crystal & symmetry & method & remark & result \\
\hline
NaZr2TiF11 & C2/m & r2SCAN+U and HSE06 & has imaginary modes & electronic permittivity 2.33; refractive index 1.53; birefringence 0.066; reflectance below the gap 0.043; electronic polarisability 16.2 Å³ per formula unit; highest polar longitudinal frequency 666 cm-1 \\
Nd3S2Br5 & Pnma & r2SCAN and r2SCAN+rVV10 & - & electronic permittivity 4.95; ionic permittivity 8.32; refractive index 2.22; birefringence 0.083; reflectance below the gap 0.144; electronic polarisability 37.6 Å³ per formula unit \\